a free-standing (112) film of 8 cation layers cut from tetragonal (P42/nmc) ZrO2 (indexed on a 3.6 × 3.6 × 5.2 Å cell, at -3% biaxial strain, bare) was studied in r2SCAN+rVV10 (remark: not checked against measurements), where its in-plane stress along the cell's 4.93 Å edge (of the equally strained bulk crystal, positive if tensile) equals -15.00 GPa, its in-plane stress perpendicular to the cell's 4.93 Å edge (of the equally strained bulk crystal, positive if tensile) equals -5.70 GPa and its in-plane shear stress magnitude along the cell's 4.93 Å edge (of the equally strained bulk crystal) equals 0.02 GPa.